Computed values

We ran HSE06+rVV10 on r2SCAN+rVV10 geometries on isolated V atom on substrate-free 1T-HfS2 single layer with a cross-layer S vacancy pair on nearest-neighbour top and bottom sites (landing site, 46 atoms in the sheet supercell) (remark: the spin state depends on the k-mesh) and found that its E_HOMO vs. vacuum level on the side with the atom is -4.96 eV and its lowest unoccupied level relative to vacuum on the atom side is -4.64 eV.
When a Cl atom (bonded to 2 Hf of the surface) of reacted Si2Cl6 (split into Cl4Si2 (on Hf and O) and 2 × Cl (on Hf)) on clean monoclinic HfO2(-111) surface (adsorbed at a surface density of 0.76 × 10¹⁴ per cm²) is calculated with HSE06 ΔSCF on r2SCAN+rVV10 geometries (remark: not checked against measurements; other products may be lower), the ΔEB(Cl 2p3/2) relative to Si-bonded Cl in Si2Cl6 gas is -3.00 eV.